crystal	symmetry	case	theory	remark	ΔH<sub>f</sub> [eV per atom]
C1 Hf1 Nb1 Si1	P-3m1, no. 164	-	SOGGA	-	-0.79
Ni5Sn	C2/m	-	LDA	doubtful: it includes the strain energy of another functional's geometry	-0.06
ReFe6Ge6	P6/mmm	-	PBEsol	-	-0.07
TiWAs2	Pmc21	-	r²SCAN	-	-0.53
Ca1 Ge1 Pt2 Zn1	P4/nmm, no. 129	-	PET-OMat-S (machine-learned potential)	-	-0.77
Cu1 Sc1 Ti1	P4/nmm, no. 129	-	PET-OMat-S (machine-learned potential)	-	-0.12
Fe11 Si1	Cmmm, no. 65	spins ferromagnetic	OFR2	-	-0.10
Zn2CdSe3	Cmc21	-	LAK	doubtful: it includes the strain energy of another functional's geometry	-0.87
Al1 Cu1 Ir1 Nb1	P4<sub>2</sub>/mmc, no. 131	-	HSE06	doubtful: it includes the strain energy of another functional's geometry	-0.46
CrFe4Ni3	C2	-	PBEsol	doubtful	0.02
Co1 Ge1 Ni1 Si3	R3m, no. 160	-	r2SCAN-L	-	-0.25
Cr1 F6 In1 Sn1	P3, no. 143	-	r2SCAN+rVV10	doubtful	-2.58
Co1 Cr2 Ni1 Rh2	Pm, no. 6	-	r²SCAN	doubtful: a missing or small moment may come from starting with too little spin, or none	0.13
Co1 Zn1 Zr2	P4/mmm, no. 123	-	PBEsol	not the ground state; doubtful	-0.28
Co1 F6 Sn1	I4/m, no. 87	spins ferromagnetic	r²SCAN	doubtful: the run may have ended in a false, metastable or unconverged electronic or spin state	-2.48
VRuFeIn	F-43m	-	PBEsol	-	-0.01
LaNa3Te3	R-3	-	PBEsol	-	-1.10
Nb9 S8	P1, no. 1	-	r²SCAN	-	-1.06
Cu1 Ge4 Mn1 Sc2	Amm2, no. 38	-	SevenNet-l3i5 (machine-learned potential)	-	-0.44
Mo1 Pd4	R-3m, no. 166	-	RPA@r2SCAN	-	-0.01
Au2 F5 Pd1	C2/m, no. 12	-	vdW-DF3-opt2	doubtful: it includes the strain energy of another functional's geometry	-0.89
Ba2 O6 Ru1 Zn1	Fm-3m, no. 225	-	SevenNet-0 (machine-learned potential)	not the ground state	-1.84
Al10 Nb1 W1	P312, no. 149	-	PET-OMat-S (machine-learned potential)	-	-0.19
C2 Hf3 Mo1 N2	R-3m, no. 166	-	PBEsol	-	-1.28
Ga1 Lu3 O1	Pm-3m, no. 221	-	PBEsol	-	-1.39
Rh3In4	R-3m	-	LDA	-	-0.42
Rb5CuBiSb	R3m	-	r²SCAN	-	-0.43
Co1 Ni2 Pd6 Sn3	C2/m, no. 12	-	BLYP	doubtful: it includes the strain energy of another functional's geometry	-0.08
Ga1 La3	P4/mmm, no. 123	-	LDA	-	-0.27
Zr3S2Se2Te2	P-3m1	P-3m1 order with 17% unlike pairs	LDA	doubtful: it includes the strain energy of another functional's geometry	-1.30
Au4TeSeS6	P1	-	PET-OMat-S (machine-learned potential)	doubtful: it relaxed to a cell whose proportions differ from the given one's by over 8%	0.06
C3 In4	R-3m, no. 166	-	SevenNet-0 (machine-learned potential)	-	0.91